[r2SCAN+U+rVV10] CdI2-type VI2 (P-3m1) (remark: without LO-TO splitting): highest phonon wavenumber at q = 0 (without LO–TO splitting) = 216 cm^-1
[r2SCAN+U] Cl9RbW3 (P-3, trigonal): rms thermal displacement of Rb atoms parallel to c at 298 K = 0.239 angstrom, u_rms of Rb perpendicular to c at 298 K = 0.205 angstrom, rms thermal displacement of W atoms parallel to c at 298 K = 0.129 angstrom, u_rms of W perpendicular to c at 298 K = 0.133 angstrom, rms thermal displacement of Cl atoms parallel to c at 298 K = 0.160 angstrom, u_rms of Cl perpendicular to c at 298 K = 0.164 angstrom
[DFT (r2SCAN)] AlCu2InSe4 (I-42m, tetragonal): mean atomic volume = 23.0 Å³ per atom
[r2SCAN with spin–orbit coupling] ordered ZnTe0.5S0.5 (P-4m2, tetragonal): ni(600 K) = 9.8e+13 cm^-3, ni(900 K) = 1.1e+16 cm^-3
[r2SCAN with spin–orbit coupling] La4N5Y (I4, tetragonal) (remark: The undoped crystal's own electrons and holes change the coefficient by 10 μV/K or more up to 10¹⁹ per cm³ at 600 K and up to 10²⁰ at 900 K, and the second set's often at heavier doping and lower temperature too. Those values, of which some even have their sign reversed, hang on the gap, and on giving electrons and holes the same relaxation time. r2SCAN usually makes a gap too narrow. HSE06 gives these bands a gap of 0.92 eV): undoped electrical conductivity over relaxation time at 300 K = 0.00032 ×10¹⁸ per Ω m s, undoped electrical conductivity over relaxation time at 600 K = 0.090 ×10¹⁸ per Ω m s, undoped electrical conductivity over relaxation time at 900 K = 0.74 ×10¹⁸ per Ω m s
[HSE06 with spin–orbit coupling] AgAlP2Se6 (C2, monoclinic), holes: max. power factor/τ (Seebeck magnitude ≥ 100 μV/K, T = 300 K) = 5.2 ×10¹⁰ W/(m K² s)
[r2SCAN+U] AlVAsO6 (P42nm), at 300 K: phonon frequency below which 50% of the heat is carried = 110 cm^-1, phonon frequency below which 90% of the heat is carried = 293 cm^-1
[DFT (r2SCAN)] BiGaO6Ru (P42nm, tetragonal), at 300 K: lattice thermal conductivity κL = 10 W/m·K, lattice thermal conductivity κl in the absence of isotopic disorder = 10 W/m·K, κ_lat (grain size 100 nm) = 6.3 W/m·K, lattice thermal diffusivity αL = 3.7 mm²/s, isochoric volumetric heat capacity = 2.75 MJ/(m³ K), specific-heat-weighted anharmonic phonon linewidth in percent of frequency = 1.5
[DFT (r2SCAN)] CuGeIrS4 (Imma, orthorhombic): static εr = 14.5
[r2SCAN+rVV10] As3La4 (I-43d, cubic): NN La–As separation = 3.03 angstrom
[DFT (r2SCAN)] AlCrO6Pd (P42nm, tetragonal): NN Cr–O separation = 1.86 angstrom, NN Al–O separation = 1.88 angstrom, NN Pd–O separation = 1.96 angstrom
[r2SCAN+U] FeMnO12P4 (C2/c, monoclinic), at 300 K: median mean free path of heat-carrying phonons = 2.6 nm, median vg of heat-carrying phonons = 1.8 km s⁻¹, τ_median of heat-conducting phonons = 1.6 ps